We ran r2SCAN+rVV10 on Pb4Bi2Te (No. 166) and found that its ρ_calc is 9.53 g/cm³, its formation energy ΔEcp relative to the most competing phases is 33 meV per atom, its energy of cohesion is 2.94 eV atom⁻¹ and its D(EF) is 0.07 per eV per atom.
When Ga2Al3Sb3Te3 (No. 1) is calculated with r2SCAN+rVV10, the ρ_calc is 4.88 g/cm³, the formation energy ΔEcp relative to the most competing phases is 31 meV per atom and the energy of cohesion is 3.34 eV atom⁻¹.